{"compound": "YScO2", "space_group": "R-3m", "system": "(01-12) surface", "method": "r2SCAN", "surface energy γ [J m⁻²]": 0.7}
{"compound": "LuTaRu4Sn2", "space_group": "I41/amd", "method": "r2SCAN", "bulk modulus K [GPa]": 210}
{"compound": "Co2PdPtGe2", "space_group": "Amm2", "method": "r2SCAN", "shear modulus of elasticity [GPa]": 34, "Young's modulus [GPa]": 96}
{"compound": "Cr2UO6", "space_group": "P-31m", "system": "(10-11) surface", "method": "r2SCAN", "surface energy γ [J m⁻²]": 1.4}
{"compound": "BiCdO2Br", "space_group": "I4mm", "method": "r2SCAN+rVV10", "E_form [eV atom⁻¹]": -1.3}
{"compound": "Y2ZrN2S2", "space_group": "Cmce", "method": "r2SCAN+rVV10", "E_form [eV atom⁻¹]": -2.1}
{"compound": "Ta2Bi2O", "space_group": "I4/mmm", "method": "r2SCAN+rVV10", "V/N [A^3/atom]": 22}
{"compound": "alumina", "space_group": "P2/m", "system": "(112) surface", "method": "r2SCAN", "ionization potential [eV]": 7.2}
{"compound": "Cu4O", "space_group": "P2/m", "method": "r2SCAN", "E_form [eV atom⁻¹]": -0.3}
{"compound": "TaRu3", "space_group": "Pm-3m", "method": "r2SCAN", "total magnetic moment per atom [Bohr magnetons per atom]": 0.0}
{"compound": "MgZn2Be2Te5", "space_group": "Pna2_1", "method": "r2SCAN+rVV10", "calculated density [g/cm3]": 5.06, "energy relative to competing phases [meV/atom]": 24, "atomization energy per atom [eV atom⁻¹]": 3.13}
{"compound": "ReSi18N30H11", "space_group": "P1", "method": "HSE06", "calculated band-gap energy [eV]": 3.8}
{"compound": "NiGaSbS4", "space_group": "Pnma", "method": "r2SCAN+rVV10", "E_form [eV atom⁻¹]": -0.5}
{"compound": "NbOF", "space_group": "P-1", "system": "NM calculation", "method": "r2SCAN", "E_form [eV atom⁻¹]": -2.8}
{"compound": "Mg2Ta2O5", "space_group": "P-1", "method": "r2SCAN", "E_form [eV atom⁻¹]": -2.8}
{"compound": "Zr2AuIn2", "space_group": "Fdd2", "method": "r2SCAN", "calculated density [g/cm3]": 9.41, "energy relative to competing phases [meV/atom]": 114, "atomization energy per atom [eV atom⁻¹]": 4.35, "DOS at the Fermi level [per eV per atom]": 0.64}
{"compound": "Gd2RuO5", "space_group": "C2/m", "method": "r2SCAN", "calculated density [g/cm3]": 7.62, "energy relative to competing phases [meV/atom]": 28, "atomization energy per atom [eV atom⁻¹]": 6.37}
{"compound": "MgSi5", "space_group": "Pbcm", "method": "r2SCAN", "total magnetic moment per atom [Bohr magnetons per atom]": 0.0}
{"compound": "K2Nb3SbO11", "space_group": "C2", "method": "r2SCAN", "V/N [A^3/atom]": 13}
{"compound": "palladium(III) oxide", "space_group": "P2/m", "system": "NM calculation", "method": "r2SCAN", "calculated density [g/cm3]": 7.68, "atomization energy per atom [eV atom⁻¹]": 3.85, "DOS at the Fermi level [per eV per atom]": 0.207}
{"compound": "KCaBi", "space_group": "P4/nmm", "method": "mBJ", "band gap calculated with the modified Becke–Johnson potential [eV]": 1.96}
{"compound": "VMo2O5", "space_group": "Cc", "method": "r2SCAN+U", "E_form [eV atom⁻¹]": -2.1}
{"compound": "K2TiAs2", "space_group": "Ibam", "system": "(110) surface", "method": "r2SCAN", "surface energy γ [J m⁻²]": 0.3}
{"compound": "CaMgAg2Bi2", "space_group": "P2_1/m", "system": "(201) surface", "method": "r2SCAN+rVV10", "work function Φ [eV]": 3.6}